Crystal & Case & Theory & Remark & Transition-state energy referenced to the reactants at infinite separation [eV] & Activation barrier relative to the adsorbed state [eV] \\
\hline
amorphous Ta$_{2}$O$_{5}$ surface with an OH density of 4.7 nm⁻² & reaction [C4H9S]* + Ru(tmm)(CO)3 → [C4H9S]Ru(tmm)(CO)2* + CO (Ru(tmm)(CO)3 = tricarbonyl(trimethylenemethane)ruthenium) at a full inhibitor layer of butanethiol (bound by BuSH + OH* → C4H9S* + H2O; 3.1 per nm²), less one molecule per cell,, A = 1.27 nm² per cell & optB88-vdW//r2SCAN+rVV10 & not checked against measurements; an unconfirmed saddle; one patch of a glass that a learned potential made; the slab has a lower form & 0.76 & 2.01 \\